[r2SCAN+rVV10] clean Pd(111) surface after uptake of 1.3 O atoms/nm², 0.79 nm² supercell (remark: its electronic state is in doubt; r2SCAN+rVV10's magnetism here may be an artefact): broken backbonds per supercell = 0
[r2SCAN+rVV10] α-cristobalite SiO2(101), reconstructed and bearing NH2, with 2.5 HF nm⁻² adsorbed, 1.63 nm² supercell (remark: the surface is metastable, as it has a lower form): broken backbonds per supercell = 0
[r2SCAN+rVV10] H-terminated 4H-SiC(000-1) (one H per top C) with 3.1 H per nm² replaced by Cl, 0.98 nm² supercell (remark: on the hexagonally stacked one of this polytype's two terraces): broken backbonds per supercell = 0